Simulation summary

Al1 O6 Sb1 Sr2 [Fm-3m, #225] was studied in DFT (r2SCAN), where its high-frequency dielectric constant ε∞ (r2SCAN) equals 3.64.
As1 Mn2 [R-3m, #166] was studied in DFT (r2SCAN), where its density equals 6.27 g/cc, its energy above the lowest-energy combination of other phases equals 97 meV/atom, its cohesive energy equals 3.38 eV atom⁻¹ and its total density of states (TDOS) at EF equals 0.48 per eV per atom.
Within DFT (r2SCAN), Hf12 Mo4 N24 Sc7 Ti1 [C2, #5] is found to have a density of 9.98 g/cc, an energy above the lowest-energy combination of other phases of 17 meV/atom, a cohesive energy of 6.95 eV atom⁻¹ and a total density of states (TDOS) at EF of 0.07 per eV per atom.
The (110) surface of Sr3HfO5 [P4/mbm] was studied in r2SCAN+rVV10, where its E_surf equals 1.18 J/m^2.
The (21-31) face of Ni1 Si1 Ti1 [P-62m, #189] was studied in DFT (r2SCAN), where its E_surf equals 2.40 J/m^2.
Within DFT (r2SCAN), As1 Sc1 Te1 [P4/nmm, #129] is found to have a magnetic moment per atom of 0.00 μB/atom.
Nb1 Pd3 Te1 [Pmmm, #47] was studied in DFT (r2SCAN), where its average volume per atom equals 19.5 Å^3/atom.
Ge7 Hf6 Se7 [I4/mmm, #139] was studied in r2SCAN+rVV10, for its lowest face, where its γs equals 0.37 J/m^2 and its work function Φ equals 4.53 eV.
Within hybrid DFT (HSE06), CaZnO2 [Pnma] is found to have a calculated VBM–CBM gap of 3.72 eV.
Within DFT (r2SCAN), Al17 Ba3 Co4 [Cmmm, #65] is found to have a compression modulus of 69 GPa.
C48 La9 O8 [P-3m1, #164] was studied in DFT (r2SCAN), where its formation energy per atom equals -0.79 eV atom⁻¹.
Within the study of a defect (r2SCAN, against HSE06's band edges), N on the O site in Ag1 K1 O6 V2 [C2/c, #15] is found to have an E_f(defect) at EF = (EV + EC)/2 for the most favorable chemical potentials of 4.33 eV.
Within DFT (r2SCAN), Ni11 P4 Ru1 [P1, #1] (treated as non-magnetic) is found to have a density of 8.29 g/cc, a cohesive energy of 4.85 eV atom⁻¹ and a total density of states (TDOS) at EF of 0.596 per eV per atom.
N3 Pb2 Sc4 [P-3m1, #164] was studied in DFT (r2SCAN), where its formation energy per atom equals -1.48 eV atom⁻¹.
Mo7 S13 [Pmn21, #31] was studied in r2SCAN+D4, where its Wulff area fraction of the main facet family equals 80 %.
Ti8Ta17W7 [Fm-3m] was studied in DFT (r2SCAN), where its G equals 54 GPa and its tensile modulus equals 148 GPa.